First-principles data

| Compound | Symmetry | Case | Method | Remark | WF [eV] |
|---|---|---|---|---|---|
| La2HgPbSi2 | Imm2 | (010) surface, 9.1 Å film | DFT-LDA | - | 3.4 |
| Re2CrMoO12 | - | two-dimensional crystal | DFT (PBE) | doubtful | 6.9 |